Calculated properties

With v2-sregTM, we obtain for a neutral O interstitial in BaCuO2 [P3121] (36-atom cell) a density of states within about 0.4 eV of the Fermi level of 0.442 states/eV per atom.
Calculations on BaNb4O6 [Cmmm] with AM05 yield a density of states within about 0.4 eV of the Fermi level of 0.276 states/eV per atom.
With DFT (PBEsol), we obtain for a barium dopant on a gadolinium site (site 2 of 3) in Gd3SbO3 [C2/m] (x_Ba = 8.33%) (remark: not the ground state) a density of states within about 0.4 eV of the Fermi level of 0.268 states/eV per atom, a spin polarisation near the Fermi level of -76.22 % and a largest spin moment on one atom of 6.837 μB.
With HSEsol, we obtain for a tin dopant on an iron site in L12 Fe3Ge (x_Sn = 16.7%) a density of states within about 0.4 eV of the Fermi level of 0.296 states/eV per atom, a spin polarisation near the Fermi level of -26.75 %, a net spin moment of the cell of 11.92 μB and a largest spin moment on one atom of 3.012 μB.
Calculations on the neutral indium vacancy (13-fold site) in Ti4WIn3 [P4/mmm] (supercell of 32 atoms) with HISS yield a density of states within about 0.4 eV of the Fermi level of 0.449 states/eV per atom.
Calculations on Mg substituting for Al in Ta3AlC2 [P63/mmc] (25% Mg) with DFT (PBEsol) yield a density of states within about 0.4 eV of the Fermi level of 0.291 states/eV per atom.
Calculations on RuCoZn6 [Pmm2] with DFT (PBEsol) yield a density of states within about 0.4 eV of the Fermi level of 0.446 states/eV per atom.
With rev-vdW-DF2, we obtain for HfZrBr4Cl2 [C2] (remark: doubtful) a density of states within about 0.4 eV of the Fermi level of 0.593 states/eV per atom.
Calculations on Rb2MoWCl12 [R-3m] with DFT (PBEsol) yield a density of states within about 0.4 eV of the Fermi level of 0.539 states/eV per atom, a spin polarisation near the Fermi level of 66.57 % and a largest spin moment on one atom of 1.089 μB.
Calculations on Co5Al6 [C2/m] with HISS yield a density of states within about 0.4 eV of the Fermi level of 0.227 states/eV per atom.
With r2SCAN meta-GGA, we obtain for Lu2Sc4Zn5Si [C2/m] a density of states within about 0.4 eV of the Fermi level of 0.618 states/eV per atom and an energy of mixing from Sc6Zn5Si and Lu6Zn5Si in the Cmmm structure of 9.061 meV/atom.
Calculations on CrPd3 [Pm-3m] with HSE06 hybrid DFT yield a density of states within about 0.4 eV of the Fermi level of 0.870 states/eV per atom, a spin polarisation near the Fermi level of 56.91 % and a largest spin moment on one atom of 3.631 μB.
With HSE06 hybrid DFT, we obtain for ZrFe6P4 [P-6m2] a density of states within about 0.4 eV of the Fermi level of 0.292 states/eV per atom.
With DFT (PBEsol), we obtain for Y4GaAsS2 [P2/m] a density of states within about 0.4 eV of the Fermi level of 0.357 states/eV per atom.
Calculations on a scandium dopant on a zirconium site (7-fold site) in Zr5InPb3 [P6_3/mcm] (1 in every 20 substituted) with TM yield a density of states within about 0.4 eV of the Fermi level of 0.720 states/eV per atom.
Calculations on Sr2Cu4AsSb3 [P-4m2] with HSE06 hybrid DFT yield a density of states within about 0.4 eV of the Fermi level of 0.251 states/eV per atom.